## NH2/NH-terminated amorphous Si3N4 (4.3 NH2/nm², 4.3 NH/nm²), band of the antisymmetric N-H stretch of NH2 bonded to Si (the higher in wavenumber of 2 such; one mode per cell) at the reacting site after the step N-H* + SiMe3(NMe2) → N-SiMe3* + HNMe2, 1.2 nm² cell
r2SCAN+rVV10 results
remark: such values missed their lab check in r2SCAN+rVV10; one small patch, and a learned potential made the glass; the product may have lower forms
harmonic wavenumber: 3590 cm-1
anharmonic wavenumber (Morse estimate): 3433 cm-1
harmonic wavenumber with D in place of H: 2644 cm-1

## amorphous Ga2O3, O atom (bonded to 3 Ga; 3.61 Å from the defect) (the higher in coupling of 2 such) at interstitial H (charge -1; as a hydroxyl; nearest metals Ga at 2.3 Å, Ga at 2.5 Å, Ga at 2.7 Å, Ga at 2.8 Å and Ga at 3.0 Å)
LAK on r2SCAN geometries results
remark: such values missed their lab check; a learned potential made the glass; metals trap two of the electrons; includes a lasting rearrangement of the glass
quadrupole coupling C_Q of ¹⁷O: 5.32 MHz

## alpha-antimony telluride, Pt interstitial
DFT-HSE06 results
remark: a lower state may be missing; a further charge may be stable; this method missed its lab check
only stable charge: 0.00 e

## amorphous In-Ga-Zn oxide (In:Ga:Zn = 1:4:1), O atom (bonded to 2 In and 2 Ga; 3.73 Å from the defect) at interstitial H (charge -1; as H on metal; nearest metals Ga at 1.7 Å, Ga at 1.8 Å, Ga at 2.6 Å, Zn at 2.7 Å and In at 3.1 Å)
DFT-r2SCAN results
remark: not checked against measurements; a learned potential made the glass; usually not the lowest form at this charge; without the cell's charged background, about 0.2 eV higher per unit of positive charge; with the core hole its sign may differ
initial-state O 1s binding-energy shift (relative to its element's mean in the defect-free film): 0.23 eV
initial-state O 1s binding-energy shift (relative to the same atom without the defect): -0.09 eV

## HfB2 (P6/mmm), interstitial Co
PBEsol on r2SCAN geometries results
remark: not checked against measurements; may not be converged with the cell's size; it pushes an atom of B off its site
solution energy (against bulk Co): 6.64 eV

## α-alumina (R-3c), Co replacing Al, charge -1, spin 3/2, about C3 symmetry, nucleus: Al with 6 O at 1.86 to 1.98 Å, 3.44 Å from the atom with the most spin, mean of 3 alike
DD-PBE0 on HSE06 geometries results
quadrupole coupling eQVzz/h of ²⁷Al: -4.46 MHz
net spin on the atom (in its Voronoi cell): 0.001 electrons

## zincite (zinc oxide), S replacing O, charge +1, spin 1/2, about C1 symmetry, nucleus: Zn with 3 O at 1.95 to 1.96 Å and 1 S at 2.27 Å, 2.27 Å from the atom with the most spin
DFT-HSE06 results
remark: this charge is never the stable one; not fully relaxed; probably depends on the cell's size; sensitive to the k-mesh; the isotropic part lacks core polarization
principal ⁶⁷Zn hyperfine value (smallest in size): -9.19 MHz
principal ⁶⁷Zn hyperfine value (middle in size): -9.91 MHz
principal ⁶⁷Zn hyperfine value (largest in size): -12.6 MHz

## low quartz (silica), Li-Hf pair (Li_i–Hf_Si), charge +1, atom: Li with 4 O at 1.98 to 1.99 Å and 1 Si at 2.59 Å, part of the defect
PBEsol ΔSCF on r2SCAN geometries results
remark: such values missed their lab check, which had only other elements
core-level Li 1s binding-energy shift (relative to interstitial Li at charge +1): -0.18 eV

## gaseous BH3(CO), name: carbonyltrihydridoboron
binary-encounter-Bethe (BEB) theory on G0W0 levels//ωB97X-D3(BJ) results
remark: this method missed its lab check
peak total electron-impact ionization cross section: 6.00 Å²

## Ru(0001)/w-Al0.86B0.14N(0001)/Ru(0001) junction in short circuit, 8 cation planes thick, ordered alloy with zigzag chains of the rarer cation, hcp Ru strained to fit the film, single domain
PBEsol on r2SCAN+rVV10 geometries results
remark: the same calculation in r2SCAN+rVV10 missed its lab check; an interface reacted; includes any change in the interface's bonding
change in the electron barrier on polarization switching (pointing away from the electrode minus toward it): -0.63 eV

## ZB indium phosphide, H interstitial, charge 0, spin 1/2, about C3v symmetry, nucleus: In with 3 P at 2.58 Å, with the most spin
DFT-HSE06 results
remark: this charge is never the stable one; the isotropic part lacks core polarization
principal ¹¹⁵In hyperfine value (smallest in size): 3481 MHz
principal ¹¹⁵In hyperfine value (middle in size): 3481 MHz
principal ¹¹⁵In hyperfine value (largest in size): 3810 MHz

## F/Si(100) at a coverage of 13.5 atoms/nm² (starting from the clean p(2×2) buckled-dimer surface), one impact of a neutral 25 eV Xe atom, incident along the normal, aimed at a point 0.1 Å from the highest Si atom, on a line that passes 1.30 Å from F 0.8 Å above the top and 1.50 Å from F 0.6 Å above the top, slab at 0 K
r2SCAN molecular dynamics results
remark: not checked against measurements; the slab is thin for this impact; one trajectory, not a mean
number of the slab's bonds left broken (between the atoms that remain, after relaxing): 3
number of new bonds in the slab (between the atoms that remain, after relaxing): 8

## orthorhombic dinickel silicide (Pnma), Co replacing Ni, the lowest of the inequivalent sites
DFT-r2SCAN results
remark: not checked against measurements
solution energy (against bulk Co and bulk Ni): 0.25 eV

## Nd-doped polar orthorhombic ZrO2 (Pca2₁) with Nd on 6.25% of cation sites and charge-compensating vacancies on 1.56% of O sites, (001) film at 0% biaxial strain, one quasi-random Zr30Nd2O63 cell, uniform polarization reversal with oxygen crossing the cation planes, through Pbcm
HSE06 on r2SCAN+rVV10 geometries results
remark: not checked against measurements
switching barrier: 157.7 meV per formula unit

## AlH(CH3)2 on the Al/Ir-terminated (110) surface of IrAl at an initial PF3 coverage of 2.9 nm⁻², 1.02 nm² cell
optB88-vdW//rev-vdW-DF2 results
remark: the same calculation in rev-vdW-DF2 missed its lab check on clean surfaces; a bond is so stretched that an adsorbate may be little more than its pieces; it may split as it lands
change in adsorption energy from the clean surface (positive if weaker): 0.15 eV

## 4H-silicon carbide (P63mc), O-Si pair (O_i–Si_C), on the quasi-cubic site of C, net spin 0 μB at charge +2 and 1 μB at charge +1, in a metastable form at charge +2
DD-r2SCAN results
remark: one charge is never the lowest (negative U); such values missed their lab check
relaxation energy (charge +2, from the geometry of charge +1): 1.31 eV
Huang Rhys factor (charge +2, from the geometry of charge +1): 31
effective phonon energy (charge +2, along the +2/+1 configuration coordinate): 41 meV
relaxation energy (charge +1, from the geometry of charge +2): 1.18 eV
Huang Rhys factor (charge +1, from the geometry of charge +2): 29
effective phonon energy (charge +1, along the +2/+1 configuration coordinate): 39 meV

## amorphous In-Zn-O with In:Zn = 1:5, In atom (bonded to 5 O; to 6 O without the defect; 2.42 Å from the defect) at an O vacancy (charge +2; the missing O was bonded to 2 In and 2 Zn; nearest metals Zn at 2.3 Å, Zn at 2.4 Å, In at 2.4 Å, In at 2.7 Å and Zn at 2.9 Å)
HSE06 on r2SCAN geometries results
remark: such values missed their lab check, which had only other elements; a learned potential made the glass
quadrupole coupling C_Q of ¹¹⁵In: 185 MHz

## chlorine atom adsorbed on Al/Rh-terminated RhAl (110) at an AlCl precoverage of 5.9 per nm², 1.01 nm² cell
r2SCAN+rVV10//rev-vdW-DF2 results
remark: the same calculation in rev-vdW-DF2 missed its lab check on clean surfaces; an adsorbed state may be short-lived
adsorption energy (negative if bound): -3.09 eV
change in adsorption energy from the clean surface (positive if weaker): 0.60 eV

## gas-phase abstraction reaction of Si(OCH3)4 with OH to give Si(OCH2)(OCH3)3 and H2O
transition-state theory with Eckart tunneling on ωB97M-V//ωB97X-D3(BJ) results
remark: overstated, as the saddle lies below the reactants
log10 of the reaction probability per collision (100 °C, high-pressure limit): -2.1
log10 of the reaction probability per collision (200 °C, high-pressure limit): -2.4
log10 of the reaction probability per collision (300 °C, high-pressure limit): -2.6
log10 of the reaction probability per collision (400 °C, high-pressure limit): -2.7

## ordered inverse spinel zinc orthostannate (P4122), As replacing Sn
DD-RSH-CAM results
remark: a lower state may be missing; a further charge may be stable; this method missed its lab check
highest stable charge: 1 e
lowest stable charge: -1 e

## the reaction CH3CH(CH3)OH* → CH3CH(CH3)O* + H* on Ir(111) precovered with 1.9 hfac per nm², 1.61 nm² cell, hfac: hexafluoroacetylacetonate
harmonic transition-state theory on rev-vdW-DF2 results
remark: this method missed its lab check on clean surfaces' barriers; any barrier to entering the layer is left out; may be too fast, as any rise to the separated fragments isn't counted
log10 of the reaction probability per collision from the gas (300 °C, if the layer doesn't block it): -2.4

## cubic gallium arsenide (F-43m), P substituting for As at the Ga core of a 30° Shockley partial, Burgers vector 1/6⟨112⟩, line along ⟨110⟩, glide plane (111), core structure: glide set, with its core atoms paired along the line, one defect per 16.0 Å of line
DFT-r2SCAN results
distance from P to its nearest atom (in the bulk, charge 0): 2.39 Å
Löwdin charge of P (in the bulk, charge 0): -0.07 e
relaxation volume (in the bulk, charge 0): -5.4 Å³

## aqueous [Ge(C9H6NO)(OH)3], trigonal bipyramidal, singlet, ligand bound by 1 phenolic O and 1 ring N; ligand, in any protonation state: 8-hydroxyquinolinate
ωB97M-V/SMD//B3LYP-D4 with no outer waters results
Wiberg bond order from Ge to the ligand's phenolic O: 0.60
Wiberg bond order from Ge to the ligand's ring N: 0.42
lowest Wiberg bond order from Ge to hydroxide: 0.67
highest Wiberg bond order from Ge to hydroxide: 0.73

## V_O–H pair near the orthorhombic Hf0.5Zr0.5O2(100)/amorphous Al2O3 heterointerface, 0.0 Å into the amorphous Al2O3 from interface 1
DFT-HSE06 results
remark: one site in one model; the passivant doesn't stay bonded at the defect; its depth differs with its charge; this method missed its lab check
transition level above valence band of orthorhombic Hf0.5Zr0.5O2 (+3/+1): 3.28 eV

## a Ge dangling bond (backed by two Ge and one O) near the interface of GeO2 on Ge(001), 0.9 Å into the Ge from interface 1, total charge 0, reaction: Ge-F + H2O → Ge-OH + HF
HISS results
remark: one path at one site in one model; more than one step, with one saddle converged; not checked against measurements
forward barrier: 0.90 eV
reverse barrier: 0.77 eV

## polar Pca2_1 HfO2(111) slab between the (0001) faces of two ruthenium electrodes shorted together, 6 cation planes thick, hcp Ru strained to fit the film, abrupt single-domain model, polarization counted from cubic fluorite, with 1/2 O removed for each outermost cation at its top interface, polarized away from the top interface
TASK on r2SCAN+rVV10 geometries results
remark: not checked against measurements
shift of the top interface's electron barrier from the stoichiometric interface's: -0.21 eV

## gas-phase dissociative ionization e⁻ + Sn(iPr)(NMe2) → Sn(NMe2)⁺ + iPr + 2 e⁻
CCSD(T)//ωB97X-D3(BJ) results
remark: not checked against measurements
thermochemical threshold energy at 0 K: 8.45 eV

## atomic I on Si-terminated NbSi2(10-12) with 5.2 I per nm² preadsorbed, 1.53 nm² cell
rev-vdW-DF2 results
net Bader charge on the adsorbate: -0.44 e
work function change on adsorption: 0.13 eV
highest harmonic wavenumber of the adsorbate: 121 cm-1

## amorphous In-Zn-O with In:Zn = 5:1, O atom (bonded to 3 In; 2.31 Å from the defect) at an O vacancy (charge +2; the missing O was bonded to 3 In; nearest metals In at 2.3 Å, In at 2.4 Å, In at 2.4 Å, In at 3.2 Å and In at 3.5 Å)
DFT-r2SCAN results
remark: such values missed their lab check; a learned potential made the glass; the sign means little, as η is near 1
quadrupole coupling C_Q of ¹⁷O: -4.82 MHz
field-gradient asymmetry η: 0.97

## additional germanium atom in an amorphous Si-rich SiN:H matrix with 13 atomic percent hydrogen, charge 0, mean over cells
DFT-r2SCAN results
remark: the glass is a bond-switching model
net spin moment (at the start of migration): 0.0 μB
distance from Ge to its nearest atom (at the start of migration): 1.73 Å
strain energy of the glass (at the start of migration): 3.81 eV

## luzonite Ga3AlAs4 (P-43m), Mo on Al's site, an ordered alloy
r2SCAN with HSE06 band edges results
remark: less sure for a partly filled d or f shell
transition level above valence band (+1/0): 0.95 eV
transition level below conduction band (+1/0): 0.72 eV
transition level above valence band (0/-1): 1.31 eV
transition level below conduction band (0/-1): 0.36 eV

## gaseous MoCl2(NCMe)2, name: bis(acetonitrile)dichloromolybdenum
G0W0@ωB97X-D3(BJ)//ωB97X-D3(BJ) results
remark: not checked against measurements
binding energy of occupied level 19 (counted from the highest, with levels of like energy grouped): 29.8 eV